Simulation summary

## CsAlTe₂ (space group C2/c, #15), (001)-oriented surface
r2SCAN+rVV10 results
VBM depth below vacuum: 4.60 eV

## Cs2ZnSnTe4 (space group C2/c), (001) surface
r2SCAN+rVV10 results
VBM depth below vacuum: 4.24 eV

## Cu₄Si₅S₈ (space group I4̄m2, #119), (110)-oriented surface
DFT-r2SCAN results
VBM depth below vacuum: 5.32 eV

## Ca₂(O₂)F₂ (space group C2/m, #12), (001)-oriented surface
r2SCAN+rVV10 results
VBM depth below vacuum: 5.26 eV

## PbBi₆O₁₂ (space group P1̄, #2), (001)-oriented surface
DFT-r2SCAN results
VBM depth below vacuum: 5.17 eV

## BaAuF (space group P4/nmm, #129), (101)-oriented surface
DFT-r2SCAN results
VBM depth below vacuum: 3.85 eV

## potassium triniobate (space group Cmcm, #63), (010)-oriented surface
r2SCAN+rVV10 results
VBM depth below vacuum: 5.97 eV

## Pb₂FeRuO₆ (space group I4mm, #107), (110)-oriented surface
DFT-r2SCAN results
VBM depth below vacuum: 4.96 eV

## K₅InSe₄ (space group P2₁/m, #11), (001)-oriented surface
r2SCAN+rVV10 results
VBM depth below vacuum: 3.17 eV

## NdLuSc₂O₆ (space group P2₁/m, #11), (121)-oriented surface
DFT-r2SCAN results
remark: 4f levels left out
VBM depth below vacuum: 6.27 eV

## SnGeS₂ (space group P2₁/m, #11), (100)-oriented surface
r2SCAN+rVV10 results
VBM depth below vacuum: 4.81 eV

## BaHg₂Te₃ (space group P6̄2m, #189), (101̄0)-oriented surface
r2SCAN+rVV10 results
VBM depth below vacuum: 5.79 eV

## Cs₄Hg₃ZnIn₂Ga₂Te₁₂ (space group C2/c, #15), (001)-oriented surface
DFT-r2SCAN results
VBM depth below vacuum: 4.50 eV

## WMoS₄ (space group Pmma, #51), (100)-oriented surface
r2SCAN+D4 results
VBM depth below vacuum: 5.61 eV

## Bi₂OF₄ (space group P1̄, #2), (010)-oriented surface
r2SCAN+rVV10 results
VBM depth below vacuum: 7.45 eV

## SrSn₂O₅ (space group Cmcm, #63), (010)-oriented surface
DFT-r2SCAN results
VBM depth below vacuum: 3.74 eV